BTaO4 (I41/amd); HSE; calculated smallest valence-to-conduction band gap at the same k-point 5.295 eV
orthorhombic Cd3ZnS4 (Amm2, No. 38); HSE; calculated smallest valence-to-conduction band gap at the same k-point 2.287 eV
tetragonal Li2BaZrO4 (I-42m, No. 121); HSE; calculated smallest valence-to-conduction band gap at the same k-point 5.841 eV
tetragonal silicon disulfide (I-42d, No. 122), -0.8% equibiaxial strain in (100); HSE; calculated smallest valence-to-conduction band gap at the same k-point 4.279 eV
rhombohedral Mg2Zn3SSe4 (R3m, No. 160), -1.6% equibiaxial strain in (10-10); HSE; calculated smallest valence-to-conduction band gap at the same k-point 2.649 eV; strain-induced change in total energy 3.869 meV atom⁻¹; mean in-plane stress σ_∥ (positive = tensile) -1.647 GPa
In2GaAlSb4 (I-4); r2SCAN0; calculated smallest valence-to-conduction band gap at the same k-point 1.603 eV
trigonal Sr2SH2 (P-3m1, No. 164), at the lattice parameters of Ba2SH2; LDA; calculated smallest valence-to-conduction band gap at the same k-point 2.995 eV
half-Heusler NaMgP; LDA (VWN); calculated smallest valence-to-conduction band gap at the same k-point 1.452 eV